Computed values

β-Si$_{3}$N$_{4}$, nearest-neighbor B$_\text{Si}$–Hf$_\text{Si}$ pair / PBE0 (remark: some electrons of B_Si–Hf_Si(-2) may be the host's own) / transition level above valence band (-1/-2) 5.55 eV
Ba$_{6}$Sr$_{2}$Mg (No. 12), neutral Va$_\text{Sr}$ center, Sr-rich chemical potentials / r²SCAN (remark: ends as Mg on Sr's site beside a vacancy of Mg) / unrelaxed formation energy 1.22 eV / change of net moment 0.9 μB
(100)-oriented ordered InAs$_{0.5}$P$_{0.5}$ surface (No. 115), terminated by InAs over InP, from the bulk band edges / HSE06 / electron affinity 4.5 eV
ordered Ca$_{3}$BiAs$_{0.5}$P$_{0.5}$ (No. 14), La$_\text{Ca}$ center, at (0.25, 0.69, 0.05), Wyckoff 4e, for the growth condition that minimizes the defect's E$_{f}$ / r2SCAN+rVV10 with HSE06 band edges (remark: further charges may be stable) / formation energy with Fermi level in mid gap 0.53 eV